crystal & symmetry & case & method & remark & result \\
\hline
slab of Ge(111) whose top-layer atoms are each capped with one H & - & etch step (*Ge)GeCl3 → *GeCl + GeCl2(g) (GeCl2 leaving; once the site has reacted with 2 HCl), lateral cell size: 1.25 nm² & r2SCAN+rVV10 & may include the relief of strain in an etched pit & zero-point correction to the reaction energy (to the separated products) -0.04 eV \\
zinc-blende InP & F-43m & C on P's site next to P on In's site, charge 0, spin 1/2, about Cs symmetry, nucleus: C with 1 P at 1.79 Å and 3 In at 2.32 to 2.35 Å, part of the defect, 3.82 Å from the atom with the most spin & r2SCAN on HSE06 geometries & in a test radical the isotropic part was over 25% off the all-electron value & isotropic ¹³C hyperfine coupling a 69.8 MHz; axial ¹³C hyperfine coupling b (A∥ = a + 2b) 4.72 MHz \\
thermal ALD of Mo on Mo(321) from Mo(C6H6)2, then O3, then H2 & - & doses: 10 Pa for 2 s then 100 Pa for 10 s then 100 Pa for 10 s, with 5 s purges & a mean-field microkinetic model on RPBE//rev-vdW-DF2 (worse than guessing on published processes) & this model missed its lab check; every site acts as a step edge in the model; the precursor already loosens a ligand as it lands; the model has no sink for the precursor's carbon, so any that stays limits growth; saturation is unsure, as dense layers rebuild the surface; self-limited growth; the outcome rests on a by-product's vapour pressure, which is very unsure & net Mo growth per cycle (300 °C) 4.0 atoms/nm² \\
Mo interstitial in a-Y2Si2O7 & - & E_F − E_VBM = E_g/2 & PBEsol on r2SCAN geometries & not checked against measurements; a learned potential made the glass & most stable charge state 3 e \\
SiC (carborundum) & F-43m & under equibiaxial tensile strain in the (100) plane, relaxed along the normal & r2SCAN & - & mean in-plane true stress (at 24% biaxial strain) 53.9 GPa; mean in-plane true stress (at 26% biaxial strain) 54.8 GPa; mean in-plane true stress (at 28% biaxial strain) 55.2 GPa; mean in-plane true stress (at 30% biaxial strain) 55.2 GPa; mean in-plane true stress (at 32% biaxial strain) 40.4 GPa \\
α-Al2O3(0001) (hydroxylated, bridging OH: 15.3 nm⁻²) & - & band of the Al-O stretch of OH bonded to two Al and Hf (mixed with the Al-O stretch of OH bonded to two Al; one mode per cell) at the reacting site after the step O-H* + O-Hf(OH)3* → (O)2Hf(OH)2* + H2O (earlier: HfCl4 binds at O-H and loses Cl as HCl, then H2O replaces the grafted group's Cl with OH, releasing HCl (three times)), slab model with a cell area of 1.4 nm² & PBEsol & the product may have lower forms & mean length of the stretching bonds 1.846 Å \\
amorphous InGaZnO4 bearing 6.9 OH groups per square nanometer & - & surface O atom (bonded to Ga and In, and to Sn of the adsorbate; 0.3 Å below the adsorbate-free surface's top heavy atom) beside the adsorbed product of the step O-SnBr3* + H2O → O-SnBr2(OH)* + HBr (earlier: SnBr4 binds at O-H and loses Br as HBr), θ = 0.86 nm⁻² & PBEsol ΔSCF on r2SCAN+rVV10 geometries & its lab check passed, but had no case like this; one small patch, and a learned potential made the glass; the surface is metastable, as it has a lower form; the product may have lower forms & core-level O 1s binding energy (from the vacuum level of the adsorbate-free surface, calibrated to one measured line) 535.33 eV; core-level O 1s binding-energy shift (relative to the substrate's own line) 0.69 eV \\
ZnO (zinc monoxide) & - & complex of a Cu-on-Zn substitution and a N-on-O substitution (Cu_{Zn}–N_{O}), charge -1, spin 1/2, about C3v symmetry, nucleus: Zn with 1 N at 1.92 Å and 3 O at 2.01 to 2.03 Å, 3.09 Å from the atom with the most spin, mean of 3 alike & PBEsol on HSE06 geometries & - & quadrupole coupling eQVzz/h of ⁶⁷Zn -20.4 MHz; net spin on the atom (in its Voronoi cell) 0.015 electrons \\
BN (boron nitride) & F-43m & complex of a Si-on-B substitution and a N vacancy (Si_{B}–V_{N}), charge 0, spin 1, about C3v symmetry, nucleus: B with 4 N at 1.55 to 1.58 Å, 2.65 Å from the atom with the most spin, mean of 6 alike & HSE06 & in a test radical the isotropic part was over 25% off the all-electron value & isotropic ¹¹B hyperfine coupling a 2.40 MHz; axial ¹¹B hyperfine coupling b (A∥ = a + 2b) 0.71 MHz \\
RhSi (rhodium monosilicide) & Pnma & Na in an interstitial position (Na_{i}) & PBEsol on r2SCAN geometries & not checked against measurements; it pushes an atom of Si off its site & solution energy (against bulk Na) 4.66 eV \\
conversion of aqueous [Pb(H2PO4)(H2O)4]⁺ and H2PO4⁻ into dissolved [Pb(H2PO4)2(H2O)3] plus H2O & - & ligand, in any protonation state: phosphate & r2SCAN-D4/SMD//B3LYP-D4 with no outer waters & the same calculation in ωB97M-V/SMD missed its lab check; the method's mean absolute error on like measurements is 10.1 log units & log10 of the binding constant at 25 °C 8.0 \\
monoclinic hafnium(IV) oxide & - & complex of a Ba-on-Hf substitution and a Nb-on-Hf substitution (Ba_{Hf}–Nb_{Hf}), charge 0, spin 1/2, about C1 symmetry, nucleus: Hf with 7 O at 1.97 to 2.46 Å, 2.26 Å from the atom with the most spin & PBEsol on HSE06 geometries & this charge is never the stable one; the isotropic part lacks core polarization & isotropic ¹⁷⁷Hf hyperfine coupling a -16.3 MHz; axial ¹⁷⁷Hf hyperfine coupling b (A∥ = a + 2b) -0.38 MHz \\